Simulation summary

At the r²SCAN+rVV10 level, RbPb₂LaCl₈ in Pmmm, no. 47 shows a CBM effective mass of 0.52 mₑ. At the r²SCAN+rVV10 level, KTlB₂Br₈ in R3̄, no. 148 shows a ΔEf of -0.88 eV atom⁻¹. According to DFT-r2SCAN, YCu₂Ge in Cmcm, no. 63 has a ρλ along the worst axis of 21.3 ×10⁻¹⁶ Ω m². According to r²SCAN+rVV10, Ba₂SbAs₂ in P4/mbm, no. 127 has an arsenic 4s occupation number per atom of 1.8, a centroid of the occupied As 4s PDOS (EF = 0) of -10.60 eV, an arsenic 4p occupation number per atom of 4.1 and a centroid of the occupied As 4p PDOS (EF = 0) of -2.78 eV.